Computed values

compound, case, theory, remark, Ea from the adsorbed reactant [eV]
SiH2N(C(CH3)(NCH(CH3)2))(CH(CH3)2)* decomposition to SiH2* and iPr-amd* on NiSi(111) with Ni/Si termination, "iPr-amd: N,N'-diisopropylacetamidinate", rev-vdW-DF2, this method missed its lab check, 0.70
"cleavage of oxygen from surface-bound MoOBr4, with MoBr4 and O both staying adsorbed, on tetragonal MoSi2(112) terminated by silicon", -, RPBE//rev-vdW-DF2, "the surface itself rearranges; a lower path, on which other bonds change too, may exist; only an estimate, as no saddle converged", 0.63
surface dissociation step CHCCHCCH* + * → CHCCHCC* + H* on Al/Co-terminated CoAl(110), -, RPBE//rev-vdW-DF2, -, 0.88
"loss of one H atom from adsorbed CNH to the Ru(10-11) surface, leaving CN* and H*", -, r2SCAN+rVV10//rev-vdW-DF2, the same calculation in rev-vdW-DF2 missed its lab check, 0.75